Task: estimate the DD-RSH-CAM result for Zr on Mg's site in MgZnSe2 (P-4m2) (an ordered alloy).
Answer: ZPL energy for hole capture by the +1 charge state 1.88 eV, structural relaxation energy after a defect of charge +1 captures a hole 0.41 eV, mean energy of the phonons coupled to hole capture by a centre of charge +1 27 meV, S (Huang–Rhys, lower bound) for h⁺ capture at q = +1 15.0, classical barrier for nonradiative hole capture in charge state +1 1.34 eV and free-to-bound emission peak (radiative hole capture, initial q = +1) 1.47 eV

Task: estimate the DFT-HSE06 result for iridium substituting for aluminum (Ir_{Al}) in Al8SbAs7 (#216) (ordered alloy, 16e site, 3 As + 1 Sb neighbours at a mean 2.49 Å).
Answer: ZPL position for electron capture by a center of charge +1 1.05 eV, relaxation energy for electron capture in charge state +1 0.21 eV, average phonon energy ⟨ħω⟩ for electron trapping at a defect of charge +1 26 meV, lower bound on the HR factor for electron capture at charge +1 8.3, classical energy barrier to non-radiative electron capture by the defect in charge state +1 0.81 eV and PL band maximum ħω_max for radiative capture of a CBM electron in charge state +1 0.83 eV